Computed values

Compound & Case & Theory & Remark & Thermodynamic transition level ε(+4/+3) relative to the valence band maximum of amorphous InGaZnO$_4$ [eV] & Thermodynamic transition level ε(+3/+2) relative to the valence band maximum of amorphous InGaZnO$_4$ [eV] \\
\hline
near-interface N_O plus H in an a-SiO$_2$/a-InGaZnO$_4$ stack & 6.5 Å into the amorphous InGaZnO4 from interface 1 & TASK & one site in one model; a metastable level in HSE06; the glass itself may hold the carrier; the passivant doesn't stay bonded at the defect; includes a wider rearrangement of the stack; an unsure charge correction; the same calculation in HSE06 missed its lab check & 0.60 & 1.63 \\